Simulation summary

Cs1 Mn1 O2 (space group #61) by r2SCAN+U => largest atomic moment 3.41 μB, magnetisation 0.61 T, size of the spin polarisation at Fermi level 100 %, lead of parallel spins over the best other order 23 meV per magnetic atom
C4 Cr1 Ta4 (space group #87) by DFT (r2SCAN) => largest atomic moment 2.49 μB, magnetisation 0.00 T, size of the spin polarisation at Fermi level 0.00 %, lead of parallel spins over the best other order -53.7 meV per magnetic atom
1T-lithium vanadium disulfide by DFT (r2SCAN) (remark: the magnetic order is undecided) => largest atomic moment 1.62 μB, magnetisation 0.00 T
Cs1 Ni1 O2 (space group #64) by r2SCAN+U => largest atomic moment 1.78 μB, magnetisation 0.00 T, lead of parallel spins over the best other order -138.9 meV per magnetic atom
Mn1 N2 Sc2 (space group #139) by DFT (r2SCAN) (remark: the magnetic order is undecided) => largest atomic moment 2.94 μB, magnetisation 0.00 T, size of the spin polarisation at Fermi level 0.00 %, lead of parallel spins over the best other order -1.5 meV per magnetic atom
Ge4 Ir4 Nb2 Ta1 V1 (space group #6) by DFT (r2SCAN) => largest atomic moment 1.82 μB, magnetisation 0.09 T, size of the spin polarisation at Fermi level 8 %, lead of parallel spins over the best other order 7 meV per magnetic atom
Ca1 O6 Sb1 Sr2 (space group #14) by DFT (r2SCAN) (remark: the magnetic order is undecided) => largest atomic moment 0.20 μB, magnetisation 0.08 T, size of the spin polarisation at Fermi level 100 %, lead of parallel spins over the best other order 5 meV per magnetic atom
B4 Mg1 Mn1 (space group #55) by DFT (r2SCAN) => largest atomic moment 1.71 μB, magnetisation 0.00 T, size of the spin polarisation at Fermi level 0.00 %, lead of parallel spins over the best other order -51 meV per magnetic atom
Co4Mn5O10 (space group Cc) by r2SCAN+U => largest atomic moment 4.04 μB, magnetisation 0.10 T, lead of parallel spins over the best other order -82 meV per magnetic atom
Co2 Li1 (space group #227) by DFT (r2SCAN) => largest atomic moment 1.91 μB, magnetisation 1.04 T, size of the spin polarisation at Fermi level 69 %, lead of parallel spins over the best other order 147 meV per magnetic atom
C1 Ti2 Tl1 (space group #129) by DFT (r2SCAN) => largest atomic moment 0.42 μB, magnetisation 0.00 T, size of the spin polarisation at Fermi level 0.00 %, lead of parallel spins over the best other order -18 meV per magnetic atom
Bi4 Nb12 O13 Ta6 (space group #123) by DFT (r2SCAN) (remark: the magnetic order is undecided) => largest atomic moment 0.27 μB, magnetisation 0.02 T, size of the spin polarisation at Fermi level 2 %, lead of parallel spins over the best other order 0.0 meV per magnetic atom